According to harmonic transition-state theory on RPBE//rev-vdW-DF2, the splitting of surface-bound N2H4 into 2 surface-bound NH2 fragments on the (111) face of rhodium already carrying 7.9 NH per square nanometer (supercell area of 1.01 nm²) (remark: the barrier may be too high, as the path starts above the reactants' lowest state; the layer rearranges into a higher form than its reference, and a lower one may exist; any barrier to entering the layer is left out) has a log10 γ (reaction probability per gas-phase collision with the surface, no blocking by the layer, 300 °C) of -18.0. According to harmonic transition-state theory on rev-vdW-DF2, the reaction Ru(PhEt)(chd)* → Ru(cyclo[CH2CHCHCHCHCH])(PhEt)* + H* on Ru(0001) precovered with 7.5 NH per nm² (1.59 nm² cell, PhEt: ethylbenzene, chd: 1,3-cyclohexadiene) (remark: this method missed its lab check on clean surfaces' barriers; any barrier to entering the layer is left out; may be too fast, as any rise to the separated fragments isn't counted) has a log10 γ (reaction probability per gas-phase collision with the surface, no blocking by the layer, 300 °C) of -3.1. According to harmonic transition-state theory on rev-vdW-DF2, the dissociation of adsorbed NH3 into adsorbed NH2 and H on C6H6-precovered Mo(110) (1.7 C6H6 per nm²) (supercell area of 1.75 nm²) (remark: this method missed its lab check on clean surfaces' barriers; any barrier to entering the layer is left out) has a log10 γ (reaction probability per gas-phase collision with the surface, no blocking by the layer, 300 °C) of -0.6.